Relaxed structures from a DFT study of interstitial F at the As core of the Lomer edge dislocation in GaAs (F-43m)

They can include metastable forms and reference structures, such as a clean host or a free molecule. Learned potentials proposed many of the starting structures, and made any amorphous part.

The defect in the dipole's cell (As280FGa280, charge -3), relaxed in r2SCAN:
561
Lattice="19.9079 -20.1493 -2.0116 19.9108 20.1493 1.9971 0 0 16.0337" pbc="T T T"
Ga 19.96 -17.992 -0.003
As 22.057 -16.559 -0.011
As 18.12 -16.459 -0.015
Ga 24.438 -12.289 -0.011
Ga 20.457 -12.233 -0.009
Ga 16.548 -12.144 -0.006
Ga 12.631 -11.983 -0.005
As 26.512 -10.899 -0.012
As 18.535 -10.751 -0.008
As 22.467 -10.803 -0.009
As 10.614 -10.675 -0.004
As 14.639 -10.679 -0.006
Ga 8.629 -6.675 -0.003
Ga 12.598 -6.675 -0.005
Ga 16.502 -6.562 -0.006
Ga 20.378 -6.472 -0.008
Ga 24.392 -6.47 -0.013
Ga 28.479 -6.411 -0.021
Ga 32.555 -6.4 -0.012
As 10.613 -5.364 -0.004
As 6.723 -5.223 -0.003
As 14.505 -5.224 -0.006
As 18.36 -5.037 -0.007
As 22.327 -5.026 -0.01
As 26.365 -4.989 -0.013
As 34.677 -4.983 -0.017
As 30.505 -4.912 -0.02
Ga 9.398 -1.238 -0.004
Ga 11.833 -1.238 -0.004
Ga 5.547 -0.82 -0.002
Ga 15.682 -0.82 -0.006
Ga 1.529 -0.733 0.002
Ga 19.697 -0.737 -0.008
Ga 23.739 -0.698 -0.006
Ga 37.297 -0.69 -0.01
Ga 27.774 -0.633 -0.021
Ga 33.265 -0.619 -0.02
As 32.766 -2.124 1.883
As 19.564 -19.392 1.995
Ga 18.324 -15.067 1.998
Ga 22.267 -15.137 1.994
As 24.353 -13.74 1.993
As 20.353 -13.646 1.997
As 16.477 -13.52 1.997
Ga 18.536 -9.358 1.997
Ga 22.469 -9.359 1.996
Ga 26.505 -9.41 1.992
Ga 10.614 -9.333 2
Ga 14.628 -9.334 1.998
As 8.603 -8.017 2.001
As 12.624 -8.017 1.999
As 16.58 -7.932 1.998
As 20.477 -7.898 1.996
As 24.475 -7.929 1.994
As 28.502 -7.901 1.991
Ga 10.614 -4.031 2
Ga 6.839 -3.86 2.001
Ga 14.389 -3.862 1.999
Ga 18.167 -3.622 1.998
Ga 22.138 -3.592 1.995
Ga 26.22 -3.526 1.989
Ga 34.818 -3.523 1.991
Ga 30.481 -3.407 1.982
As 8.79 -2.514 2
As 12.439 -2.516 2
As 5.114 -2.213 2.002
As 16.113 -2.214 1.998
As 20.052 -2.144 1.995
As 24.061 -2.118 2
As 36.969 -2.095 2.006
As 28.206 -2.047 1.955
Ga 8.188 1.909 2.001
Ga 13.051 1.909 1.999
Ga 4.062 2.104 2.003
Ga 17.18 2.102 1.997
Ga 21.197 2.148 2.001
Ga 25.112 2.201 2.018
Ga 28.787 2.683 1.99
Ga 32.294 2.654 1.976
As 10.62 3.1 2
As 6.249 3.467 2.002
As 14.992 3.466 1.998
As 19.099 3.584 2
As 23.06 3.656 1.997
As 26.76 3.933 1.992
As 34.31 3.928 1.986
As 30.548 4.255 1.995
Ga 8.604 7.711 2
Ga 12.633 7.712 2
Ga 16.706 7.859 2
Ga 20.687 7.912 1.997
Ga 24.591 8.008 1.997
Ga 28.511 8.162 1.995
As 10.617 9.23 2
As 14.631 9.25 2.002
As 18.677 9.345 1.997
As 22.604 9.4 1.997
As 26.503 9.468 1.995
Ga 24.636 13.589 1.995
Ga 16.743 13.685 1.996
Ga 20.756 13.684 1.999
As 18.807 15.132 2.002
As 22.778 15.114 1.996
Ga 36.008 2.236 2.063
Ga 19.96 -17.992 3.993
As 22.057 -16.558 3.999
As 18.12 -16.459 4.01
Ga 24.438 -12.289 3.998
Ga 20.457 -12.233 4.003
Ga 16.548 -12.144 3.999
Ga 12.63 -11.983 4.004
As 26.512 -10.899 3.997
As 18.535 -10.751 4.001
As 22.467 -10.803 4.002
As 10.614 -10.675 4.004
As 14.638 -10.679 4.003
Ga 8.628 -6.675 4.005
Ga 12.598 -6.675 4.003
Ga 16.502 -6.562 4.002
Ga 20.379 -6.473 4.001
Ga 24.395 -6.466 3.999
Ga 28.482 -6.406 3.998
Ga 32.546 -6.403 3.997
As 10.613 -5.364 4.004
As 6.723 -5.223 4.005
As 14.505 -5.224 4.003
As 18.36 -5.037 4.002
As 22.327 -5.026 3.999
As 26.368 -4.981 4.001
As 34.666 -4.983 3.993
As 30.508 -4.901 3.997
F 30.528 -1.625 3.997
Ga 9.4 -1.239 4.004
Ga 11.834 -1.239 4.004
Ga 32.32 -1.024 3.997
Ga 5.552 -0.82 4.006
Ga 15.684 -0.821 4.003
Ga 1.538 -0.728 4.008
Ga 19.701 -0.737 4
Ga 23.76 -0.684 4.002
Ga 27.958 -0.681 3.997
Ga 37.259 -0.61 3.992
As 7.752 0.528 4.005
As 13.484 0.527 4.003
As 3.685 0.701 4.008
As 17.557 0.698 4
As 21.595 0.746 4.003
As 25.657 0.816 3.998
As 35.399 0.9 3.995
As 31.779 1.341 3.995
As 29.283 1.377 4
Ga 10.62 4.627 4.004
Ga 6.41 4.91 4.006
Ga 14.83 4.909 4.002
Ga 18.883 5.007 4.004
Ga 22.833 5.065 3.999
Ga 26.677 5.299 4
Ga 34.37 5.294 3.995
Ga 30.533 5.56 3.997
As 8.588 6.206 4.005
As 12.651 6.206 4.004
As 16.796 6.406 4.004
As 20.801 6.492 4
As 24.661 6.632 4
As 28.521 6.826 3.998
As 32.537 6.835 3.996
Ga 10.615 10.739 4.004
Ga 14.634 10.741 4.006
Ga 18.67 10.792 4.001
Ga 22.601 10.795 4.001
Ga 26.511 10.814 3.999
As 12.633 12.25 4.004
As 16.663 12.223 4.002
As 24.559 12.218 3.999
As 20.66 12.255 4.001
Ga 22.967 16.53 4
Ga 18.983 16.574 4.008
As 21.083 18.009 4.004
Ga 36.007 2.235 5.927
As 19.547 -19.395 5.997
Ga 18.318 -15.068 6.012
Ga 22.265 -15.139 6.003
As 24.351 -13.741 6.003
As 20.35 -13.65 6.01
As 16.479 -13.514 6.008
Ga 18.536 -9.358 6.005
Ga 22.469 -9.359 6.006
Ga 26.505 -9.41 6.001
Ga 10.613 -9.333 6.008
Ga 14.628 -9.334 6.007
As 8.603 -8.017 6.009
As 12.623 -8.017 6.008
As 16.579 -7.932 6.007
As 20.476 -7.898 6.005
As 24.475 -7.929 6.004
As 28.502 -7.901 6.004
Ga 10.614 -4.03 6.008
Ga 6.839 -3.86 6.009
Ga 14.389 -3.862 6.007
Ga 18.167 -3.621 6.006
Ga 22.138 -3.591 6.003
Ga 26.22 -3.525 6.012
Ga 34.818 -3.523 5.996
Ga 30.482 -3.407 6.012
As 8.79 -2.513 6.008
As 12.439 -2.516 6.009
As 5.114 -2.213 6.01
As 16.113 -2.214 6.007
As 20.052 -2.144 6.004
As 24.062 -2.118 6.005
As 36.969 -2.095 5.978
As 28.207 -2.047 6.038
Ga 8.188 1.909 6.01
Ga 13.051 1.909 6.007
Ga 4.063 2.104 6.012
Ga 17.18 2.101 6.004
Ga 21.197 2.148 6.005
Ga 25.112 2.201 5.978
Ga 28.787 2.683 6.01
Ga 32.294 2.654 6.013
As 10.62 3.1 6.009
As 6.249 3.467 6.01
As 14.992 3.466 6.006
As 19.1 3.584 6.008
As 23.06 3.656 6.001
As 26.76 3.933 6.007
As 34.31 3.928 6.003
As 30.548 4.256 5.999
Ga 8.604 7.711 6.009
Ga 12.632 7.713 6.008
Ga 16.706 7.859 6.008
Ga 20.687 7.912 6.003
Ga 24.591 8.008 6.004
Ga 28.511 8.162 6.001
As 10.617 9.231 6.009
As 14.632 9.25 6.01
As 18.676 9.345 6.004
As 22.604 9.4 6.005
As 26.503 9.467 6.002
Ga 24.635 13.589 6.003
Ga 16.74 13.688 6.007
Ga 20.755 13.682 6.005
As 18.806 15.129 6.006
As 22.777 15.114 6.004
As 32.767 -2.125 6.11
Ga 19.944 -18 8.003
As 22.043 -16.563 8.005
As 18.085 -16.487 8.008
Ga 24.437 -12.289 8.007
Ga 20.455 -12.235 8.013
Ga 16.547 -12.14 8.01
Ga 12.63 -11.983 8.013
As 26.511 -10.9 8.005
As 18.535 -10.75 8.01
As 22.466 -10.804 8.011
As 10.613 -10.675 8.013
As 14.637 -10.678 8.012
Ga 8.628 -6.675 8.013
Ga 12.598 -6.674 8.011
Ga 16.502 -6.561 8.011
Ga 20.378 -6.472 8.009
Ga 24.393 -6.469 8.009
Ga 28.48 -6.411 8.017
Ga 32.555 -6.4 8.006
As 10.613 -5.364 8.012
As 6.723 -5.223 8.014
As 14.504 -5.224 8.011
As 18.36 -5.036 8.01
As 22.327 -5.026 8.007
As 26.366 -4.989 8.014
As 34.677 -4.983 8.004
As 30.505 -4.912 8.015
Ga 9.398 -1.238 8.012
Ga 11.833 -1.239 8.012
Ga 5.547 -0.82 8.014
Ga 15.682 -0.82 8.011
Ga 1.53 -0.733 8.013
Ga 19.697 -0.737 8.008
Ga 23.74 -0.698 8.011
Ga 37.297 -0.69 7.994
Ga 27.774 -0.633 8.015
Ga 33.264 -0.618 8.013
As 7.749 0.528 8.013
As 13.483 0.527 8.012
As 3.677 0.7 8.015
As 17.555 0.699 8.008
As 21.591 0.748 8.011
As 25.605 0.846 8.003
As 35.448 0.869 7.968
As 29.272 1.327 8.005
As 31.765 1.326 8.008
Ga 10.619 4.627 8.013
Ga 6.409 4.91 8.015
Ga 14.829 4.909 8.01
Ga 18.883 5.007 8.012
Ga 22.834 5.066 8.003
Ga 26.673 5.301 8.01
Ga 34.375 5.3 7.999
Ga 30.532 5.562 8
As 8.587 6.205 8.013
As 12.65 6.207 8.012
As 16.796 6.406 8.013
As 20.801 6.492 8.006
As 24.659 6.634 8.01
As 28.519 6.827 8.004
As 32.537 6.835 8.006
Ga 10.615 10.739 8.013
Ga 14.634 10.741 8.012
Ga 18.67 10.792 8.009
Ga 22.601 10.795 8.009
Ga 26.511 10.814 8.006
As 12.633 12.25 8.013
As 16.663 12.223 8.011
As 24.56 12.217 8.007
As 20.66 12.255 8.009
Ga 22.968 16.53 8.008
Ga 18.983 16.574 8.005
As 21.083 18.009 8.007
As 19.551 -19.396 10.011
Ga 18.303 -15.084 10.014
Ga 22.258 -15.142 10.01
As 20.338 -13.659 10.013
As 24.346 -13.744 10.01
As 16.476 -13.517 10.014
Ga 18.536 -9.356 10.014
Ga 22.469 -9.359 10.014
Ga 26.504 -9.413 10.011
Ga 10.613 -9.333 10.017
Ga 14.628 -9.332 10.015
As 8.603 -8.017 10.018
As 12.622 -8.017 10.016
As 16.58 -7.931 10.015
As 20.477 -7.897 10.013
As 24.475 -7.931 10.013
As 28.502 -7.907 10.015
Ga 10.614 -4.031 10.017
Ga 6.84 -3.86 10.018
Ga 14.39 -3.861 10.016
Ga 18.168 -3.621 10.015
Ga 22.14 -3.592 10.012
Ga 26.235 -3.521 10.014
Ga 34.816 -3.516 10.006
Ga 30.521 -3.381 10.005
As 8.79 -2.514 10.017
As 12.439 -2.515 10.017
As 5.116 -2.213 10.018
As 16.114 -2.214 10.015
As 20.053 -2.142 10.013
As 24.065 -2.12 10.017
As 36.984 -2.111 10.003
As 28.214 -2.012 10.015
As 32.837 -2.01 10.012
Ga 8.184 1.909 10.018
Ga 13.049 1.909 10.016
Ga 4.053 2.102 10.019
Ga 17.178 2.102 10.013
Ga 21.194 2.148 10.015
Ga 25.098 2.217 10.009
Ga 35.941 2.212 9.993
Ga 28.786 2.664 10.011
Ga 32.259 2.668 10.009
As 10.618 3.1 10.017
As 6.243 3.466 10.018
As 14.99 3.467 10.015
As 19.097 3.584 10.017
As 23.05 3.664 10.011
As 26.764 3.928 10.012
As 34.282 3.93 10.006
As 30.522 4.266 10.008
Ga 8.603 7.71 10.017
Ga 12.632 7.712 10.016
Ga 16.706 7.859 10.016
Ga 20.687 7.911 10.011
Ga 24.589 8.009 10.014
Ga 28.511 8.162 10.008
As 10.617 9.23 10.017
As 14.631 9.25 10.017
As 18.677 9.345 10.012
As 22.603 9.401 10.013
As 26.503 9.467 10.01
Ga 24.636 13.588 10.011
Ga 16.744 13.684 10.018
Ga 20.756 13.684 10.011
As 18.807 15.132 10.01
As 22.778 15.114 10.012
Ga 19.944 -18 12.02
As 22.043 -16.563 12.015
As 18.085 -16.487 12.02
Ga 24.435 -12.292 12.013
Ga 20.454 -12.236 12.014
Ga 16.547 -12.141 12.017
Ga 12.63 -11.983 12.019
As 26.51 -10.903 12.013
As 18.535 -10.751 12.016
As 22.465 -10.805 12.015
As 10.613 -10.675 12.021
As 14.637 -10.678 12.018
Ga 8.629 -6.675 12.022
Ga 12.598 -6.674 12.02
Ga 16.503 -6.561 12.019
Ga 20.38 -6.472 12.018
Ga 24.397 -6.466 12.015
Ga 28.492 -6.401 12.014
Ga 32.559 -6.402 12.013
As 10.613 -5.364 12.021
As 6.723 -5.223 12.022
As 14.505 -5.224 12.02
As 18.361 -5.036 12.019
As 22.329 -5.026 12.016
As 26.373 -4.984 12.018
As 34.676 -4.981 12.01
As 30.527 -4.886 12.014
Ga 9.398 -1.238 12.021
Ga 11.833 -1.238 12.021
Ga 5.548 -0.82 12.023
Ga 15.681 -0.82 12.02
Ga 1.533 -0.735 12.025
Ga 19.695 -0.736 12.017
Ga 23.738 -0.697 12.02
Ga 37.311 -0.693 12.009
Ga 27.776 -0.631 12.014
Ga 33.266 -0.628 12.013
As 7.749 0.528 12.022
As 13.482 0.527 12.02
As 3.676 0.699 12.024
As 17.553 0.7 12.017
As 21.589 0.748 12.02
As 25.602 0.848 12.015
As 35.445 0.849 12.012
As 29.275 1.328 12.017
As 31.768 1.328 12.011
Ga 10.618 4.627 12.021
Ga 6.405 4.908 12.023
Ga 14.828 4.909 12.019
Ga 18.882 5.007 12.021
Ga 22.83 5.07 12.016
Ga 26.675 5.298 12.017
Ga 34.372 5.297 12.011
Ga 30.524 5.563 12.014
As 8.585 6.205 12.021
As 12.65 6.207 12.02
As 16.794 6.407 12.021
As 20.798 6.494 12.016
As 24.66 6.632 12.017
As 28.515 6.831 12.015
As 32.533 6.831 12.013
Ga 10.618 10.737 12.022
Ga 14.635 10.74 12.021
Ga 18.672 10.79 12.018
Ga 22.601 10.796 12.017
Ga 26.512 10.813 12.016
As 12.635 12.249 12.021
As 16.666 12.22 12.02
As 24.56 12.217 12.016
As 20.66 12.256 12.016
Ga 22.971 16.53 12.016
Ga 18.998 16.562 12.018
As 21.087 18.009 12.016
As 19.547 -19.395 14.026
Ga 18.318 -15.068 14.016
Ga 22.264 -15.139 14.018
As 24.351 -13.741 14.018
As 20.349 -13.65 14.017
As 16.479 -13.514 14.02
Ga 18.536 -9.358 14.021
Ga 22.468 -9.36 14.019
Ga 26.504 -9.413 14.015
Ga 10.613 -9.333 14.025
Ga 14.628 -9.334 14.023
As 8.603 -8.017 14.026
As 12.623 -8.017 14.024
As 16.58 -7.932 14.023
As 20.477 -7.898 14.021
As 24.475 -7.932 14.017
As 28.502 -7.907 14.013
Ga 10.614 -4.03 14.025
Ga 6.84 -3.86 14.026
Ga 14.389 -3.861 14.024
Ga 18.168 -3.621 14.023
Ga 22.14 -3.592 14.02
Ga 26.235 -3.52 14.021
Ga 34.816 -3.517 14.014
Ga 30.521 -3.38 14.023
As 8.79 -2.514 14.025
As 12.439 -2.515 14.025
As 5.116 -2.213 14.027
As 16.114 -2.214 14.024
As 20.053 -2.142 14.021
As 24.065 -2.12 14.023
As 36.983 -2.111 14.014
As 28.214 -2.012 14.013
As 32.837 -2.01 14.014
Ga 8.184 1.909 14.026
Ga 13.049 1.909 14.025
Ga 4.053 2.102 14.029
Ga 17.177 2.102 14.022
Ga 21.193 2.148 14.025
Ga 25.098 2.217 14.021
Ga 35.941 2.212 14.031
Ga 28.787 2.664 14.023
Ga 32.259 2.668 14.012
As 10.618 3.1 14.025
As 6.243 3.466 14.027
As 14.99 3.467 14.023
As 19.097 3.585 14.025
As 23.049 3.664 14.021
As 26.764 3.928 14.021
As 34.282 3.93 14.017
As 30.522 4.266 14.02
Ga 8.604 7.709 14.025
Ga 12.633 7.711 14.025
Ga 16.706 7.859 14.025
Ga 20.688 7.911 14.022
Ga 24.589 8.01 14.021
Ga 28.51 8.162 14.021
As 10.618 9.229 14.025
As 14.632 9.251 14.026
As 18.678 9.344 14.022
As 22.603 9.402 14.021
As 26.503 9.467 14.021
Ga 24.637 13.588 14.02
Ga 16.744 13.686 14.023
Ga 20.758 13.681 14.022
As 18.81 15.128 14.023
As 22.778 15.114 14.02
As 7.749 0.528 16.031
As 13.483 0.527 16.029
As 3.676 0.7 16.034
As 17.555 0.699 16.025
As 21.591 0.748 16.029
As 25.605 0.846 16.026
As 29.272 1.327 16.029
As 31.765 1.326 16.014
Ga 10.619 4.627 16.029
Ga 6.408 4.909 16.031
Ga 14.829 4.909 16.028
Ga 18.883 5.007 16.029
Ga 22.834 5.066 16.029
Ga 26.672 5.302 16.024
Ga 34.375 5.3 16.023
Ga 30.532 5.562 16.028
As 8.587 6.205 16.03
As 12.651 6.206 16.029
As 16.795 6.407 16.03
As 20.801 6.492 16.027
As 24.659 6.635 16.024
As 28.519 6.827 16.026
As 32.537 6.835 16.02
Ga 10.618 10.737 16.029
Ga 14.635 10.74 16.031
Ga 18.672 10.79 16.026
Ga 22.601 10.795 16.027
Ga 26.511 10.814 16.025
As 12.635 12.249 16.03
As 16.665 12.22 16.026
As 24.56 12.218 16.024
As 20.661 12.255 16.027
Ga 22.971 16.53 16.025
Ga 18.998 16.562 16.029
As 21.087 18.009 16.027
As 35.448 0.87 16.057
